hydroxylated monoclinic ZrO₂(-111) surface (4.5 bridging OH/nm²), surface Zr atom (bonded to 6 O, and to N of the adsorbate; 1.6 Å below the adsorbate-free surface's top heavy atom) beside intact adsorbed N2H4, adsorbed at an areal density of 0.75/nm²
functional: PBEsol ΔSCF on r2SCAN+rVV10 geometries
remark: its lab check passed, but had no case like this; less sure for a transition metal in a compound
Zr 3d5/2 BE shift from the substrate signal: -0.25 eV

K_Ta substitutional defect in amorphous Cu₅₀Ta₅₀, site average
functional: PBEsol on r2SCAN geometries
remark: not checked against measurements; a learned potential made the glass; only 2 sites gave a value
E_f of the substitutional defect relative to bulk K and bulk Ta: 4.76 eV

one Y atom on free-standing monolayer 1T-TiS2 with one S vacancy in the upper face, where it lands from above
functional: r2SCAN+rVV10
remark: this method missed its lab check
out-of-plane position relative to the sheet centre plane: 1.73 Å

Ge_Al near the a-Al₂O₃/a-InGa₃Zn₂O₈ interface, 0.1 Å into the amorphous InGa3Zn2O8 from interface 1, at a site bonded to 5 O, Fermi level at the VBM of amorphous InGa3Zn2O8, against Ge and fcc Al
functional: HISS
remark: one site in one model; a hybrid's energy for a metal is a doubtful reference; not checked against measurements
formation energy of the defect with charge q = +1: 0.59 eV